r2SCAN predicts that MnFe3Al8 (space group P42/mnm) has a magnetic moment of 0.0 μ_B/atom.
r2SCAN+rVV10 gives GaSnTaS5 (space group P3m1) (remark: the magnetic order is undecided) a magnetic moment of 0.1 μ_B/atom.